Simulation summary

## sapphire (alumina), Ga(Al)-Y(Al), charge -2, atom: Y with 6 O at 2.15 to 2.21 Å and 1 Ga at 2.60 Å, part of the defect
HSE06 ΔSCF on r²SCAN geometries results
remark: such values missed their lab check, which had only other elements
Y 3d binding energy minus that of yttrium substituting for aluminum in charge state 0: -2.86 eV

## hexagonal germanium dioxide, Y(Ge)-Hᵢ, charge 0, atom: Y with 4 O at 2.07 to 2.30 Å, part of the defect
HSE06 ΔSCF on r²SCAN geometries results
remark: such values missed their lab check, which had only other elements
Y 3d binding energy minus that of yttrium substituting for germanium in charge state -1: 1.27 eV

## baddeleyite-type hafnium oxide, Al(Hf)-Y(Hf), charge -2, atom: Y with 7 O at 2.16 to 2.42 Å, part of the defect
PBEsol ΔSCF on r²SCAN geometries results
remark: such values missed their lab check, which had only other elements
Y 3d binding energy minus that of yttrium substituting for hafnium in charge state -1: 0.04 eV